Computed values

NH₃-promoted Si–N hydrolysis of the silicon nitride model cluster Si(NH₂)(OH)₂-NH₂ in water, 3 further explicit waters, etchant at 1 mol/L, associative path | ωB97M-V/SMD//B3LYP-D4 (remark: this method missed its lab check; ωB97M-V's Si-N barriers are far below those from measured etch rates) | gas-phase electronic contribution to the activation free energy at 25 °C -0.8 kJ mol⁻¹ | implicit-solvent correction to the activation free energy at 25 °C -11.1 kJ mol⁻¹ | ΔZPE term of the free-energy barrier ΔG‡ at 25 °C 13.2 kJ mol⁻¹ | thermal contribution to the activation enthalpy (excluding zero-point energy) at 25 °C -0.5 kJ mol⁻¹ | ΔG‡ − ΔH‡ at 25 °C (entropic term, −TΔS‡) 50.6 kJ mol⁻¹